Computed values

## w-aluminum nitride, Be substituting for Al paired with Li substituting for Al
hybrid DFT (HSE06) results
remark: shallow levels aren't counted
maximum stable defect charge q: 1 e
most negative thermodynamically stable charge state: -3 e